r²SCAN on HSE06 geometries run on diamond cubic Si [Fd-3m], C on Si's site next to Zn on Si's site, charge -1, spin 1/2, about Cs symmetry, nucleus: Si with 4 Si at 2.36 to 2.37 Å, 3.88 Å from the atom with the most spin, mean of 2 alike finished: atomic spin population (Voronoi partitioning) = 0.016 electrons